{"formula": "TiNi₄", "sg": "I4/m, #87", "xc": "HISS", "lowest optical phonon at the zone centre (negative if imaginary) [cm⁻¹]": 158.7}
{"formula": "MgCdHg₂Se₄", "sg": "I-42m, #121", "case": "under uniaxial strain of -1.6% in the [100] direction", "xc": "PET-OMAD-S+D3(BJ) (machine-learned potential)", "lowest optical phonon at the zone centre (negative if imaginary) [cm⁻¹]": 13.04}
{"formula": "Au₂SnSb", "sg": "R-3m, #166", "case": "(11-20) biaxial strain, ε = +0.75%", "xc": "PET-OMat-S (machine-learned potential)", "lowest optical phonon at the zone centre (negative if imaginary) [cm⁻¹]": 62.70}
{"formula": "AlGaSe₅", "sg": "I-4, #82", "xc": "vdW-DF-C09", "lowest optical phonon at the zone centre (negative if imaginary) [cm⁻¹]": 83.95}
{"formula": "Rb₂AgAuTe₂", "sg": "P-6m2, #187", "case": "cell parameters taken from K₂AgAuTe₂", "xc": "N12", "lowest optical phonon at the zone centre (negative if imaginary) [cm⁻¹]": 43.60}
{"formula": "Cd₃HgS₂Te₂", "sg": "R3m, #160", "xc": "PET-OMAD-S (machine-learned potential)", "lowest optical phonon at the zone centre (negative if imaginary) [cm⁻¹]": 16.55}
{"formula": "YCu5Te", "sg": "P4/mmm", "xc": "PBEsol", "lowest optical phonon at the zone centre (negative if imaginary) [cm⁻¹]": -40.01}
{"formula": "MgIn₂ZrN₄", "sg": "I-42m, #121", "xc": "r2SCAN+D3(BJ)-ATM", "lowest optical phonon at the zone centre (negative if imaginary) [cm⁻¹]": 134.0, "mean electronic relative permittivity": 6.081, "long-wavelength refractive index (mean over directions)": 2.466}
{"formula": "Zr₆ScGa₂P₃", "sg": "C2/m, #12", "xc": "r²SCAN", "lowest optical phonon at the zone centre (negative if imaginary) [cm⁻¹]": -90.85}
{"formula": "AuAlS₂", "sg": "I-42d, #122", "xc": "HSE06", "lowest optical phonon at the zone centre (negative if imaginary) [cm⁻¹]": -35.68}
{"formula": "InGeSb", "sg": "P2₁3, #198", "xc": "PET-OMAD-S (machine-learned potential)", "lowest optical phonon at the zone centre (negative if imaginary) [cm⁻¹]": -33.51}
{"formula": "Ga₂TaAsO₈", "sg": "Cmmm, #65", "case": "(010) biaxial strain, ε = -1.2%", "xc": "r²SCAN", "lowest optical phonon at the zone centre (negative if imaginary) [cm⁻¹]": -77.47, "mean electronic relative permittivity": 4.452, "long-wavelength refractive index (mean over directions)": 2.110}
{"formula": "monoclinic Cu₂GeS₃", "sg": "Cc, #9", "xc": "PET-OMat-S (machine-learned potential)", "lowest optical phonon at the zone centre (negative if imaginary) [cm⁻¹]": 59.07}
{"formula": "KBiS₂", "sg": "R3m, #160", "case": "pressurized to 3 GPa", "xc": "r²SCAN", "lowest optical phonon at the zone centre (negative if imaginary) [cm⁻¹]": 73.04, "mean electronic relative permittivity": 6.974, "long-wavelength refractive index (mean over directions)": 2.641, "birefringence (extraordinary less ordinary index)": -0.710}
{"formula": "BaCaZnSb₂", "sg": "Cmc2₁, #36", "xc": "r²SCAN", "lowest optical phonon at the zone centre (negative if imaginary) [cm⁻¹]": 50.40, "mean lattice thermal conductivity at 300 K [W/(m K)]": 1.814, "mean lattice thermal conductivity at 300 K with a single isotope of each element [W/(m K)]": 1.831}
{"formula": "FeCu₃C₆N₆", "sg": "P-31m, #162", "xc": "PBEsol", "lowest optical phonon at the zone centre (negative if imaginary) [cm⁻¹]": -49.54}
{"formula": "Ag5BrI4", "sg": "I4/mmm", "xc": "PBEsol", "lowest optical phonon at the zone centre (negative if imaginary) [cm⁻¹]": 16.98, "mean electronic relative permittivity": 7.906, "long-wavelength refractive index (mean over directions)": 2.812}
{"formula": "CrIr₃", "sg": "Pm-3m, #221", "case": "[111] axis strained by +3%, remaining dimensions unchanged", "xc": "r²SCAN", "lowest optical phonon at the zone centre (negative if imaginary) [cm⁻¹]": 112.0}
{"formula": "KLaS₂", "sg": "R-3m, #166", "case": "under uniaxial strain of +3% in the [1-100] direction", "xc": "PBEsol+D3", "lowest optical phonon at the zone centre (negative if imaginary) [cm⁻¹]": 95.21}
{"formula": "CrB-type ScSi", "sg": "Cmcm", "case": "-2% uniaxial strain along [010]", "xc": "CHGNet 0.3.0 (machine-learned potential)", "lowest optical phonon at the zone centre (negative if imaginary) [cm⁻¹]": 58.96}
{"formula": "Ca4BiTe2Br", "sg": "I4/mmm", "xc": "HSE06", "lowest optical phonon at the zone centre (negative if imaginary) [cm⁻¹]": 50.93}
{"formula": "Ba₂LaBiO₆", "sg": "R-3, #148", "xc": "MACE-MPA-0 (machine-learned potential)", "lowest optical phonon at the zone centre (negative if imaginary) [cm⁻¹]": 37.67}
{"formula": "Ag3As11", "sg": "Cm", "case": "-1% biaxial strain in the (001) plane", "xc": "MACE-MPA-0 (machine-learned potential)", "lowest optical phonon at the zone centre (negative if imaginary) [cm⁻¹]": 38.54}
{"formula": "Al₇P₅Sb₂", "sg": "R3m, #160", "xc": "PET-MAD-S 1.6 (machine-learned potential)", "lowest optical phonon at the zone centre (negative if imaginary) [cm⁻¹]": 37.42}
{"formula": "MgGeN2", "sg": "R3m", "case": "+1% uniaxial strain along [0001]", "xc": "PET-MAD-S 1.6 (machine-learned potential)", "lowest optical phonon at the zone centre (negative if imaginary) [cm⁻¹]": 170.0, "mean lattice thermal conductivity at 300 K [W/(m K)]": 51.42, "lattice thermal conductivity across the c axis at 300 K [W/(m K)]": 56.84, "lattice thermal conductivity along the c axis at 300 K [W/(m K)]": 40.57, "mean lattice thermal conductivity at 300 K with a single isotope of each element [W/(m K)]": 58.26}
{"formula": "Sb₃InSe₂S₂Te₂", "sg": "Cm, #8", "case": "cell parameters taken from Sb₃GaSe₂S₂Te₂", "xc": "r2SCAN+D3(BJ)", "lowest optical phonon at the zone centre (negative if imaginary) [cm⁻¹]": 38.91}
{"formula": "Ca₃Zn₂P₄", "sg": "C2/m, #12", "xc": "PBEsol", "lowest optical phonon at the zone centre (negative if imaginary) [cm⁻¹]": 102.8}
{"formula": "TlPN₂", "sg": "Fd-3m, #227", "xc": "GAM", "lowest optical phonon at the zone centre (negative if imaginary) [cm⁻¹]": -97.28, "birefringence (extraordinary less ordinary index)": 0.000}
{"formula": "CaCo2SiSb", "sg": "I4mm", "case": "-2.4% biaxial strain in the (001) plane", "xc": "MACE-MPA-0 (machine-learned potential)", "lowest optical phonon at the zone centre (negative if imaginary) [cm⁻¹]": 138.9}
{"formula": "Y2SeS", "sg": "R3m", "xc": "HSE06", "lowest optical phonon at the zone centre (negative if imaginary) [cm⁻¹]": 139.7}
{"formula": "Mn₂FeGa", "sg": "P4/mmm, #123", "xc": "PBEsol", "lowest optical phonon at the zone centre (negative if imaginary) [cm⁻¹]": 151.9}
{"formula": "K₂AlInTe₄", "sg": "I-42m, #121", "xc": "r²SCAN", "lowest optical phonon at the zone centre (negative if imaginary) [cm⁻¹]": 58.13, "mean electronic relative permittivity": 6.026, "long-wavelength refractive index (mean over directions)": 2.455}